First-principles data

| formula | symmetry | case | theory | median mean free path of heat carriers [nm] | median vg (heat carriers) [km s⁻¹] | τ_median of heat-conducting phonons [ps] |
|---|---|---|---|---|---|---|
| ZnBe3Se4 | P-43m | at 300 K | r²SCAN | 170 | 2.8 | 54 |
| CuMnIn4S8 | R3m | at 300 K | r²SCAN | 69 | 2.5 | 23 |
| Cr3Mg2NiS8 | R-3m | at T = 300 K | r²SCAN | 53 | 3.4 | 12 |
| BaGa2Ge2O8 | P2_1/c | at T = 600 K | r²SCAN | 16 | 2.2 | 7.1 |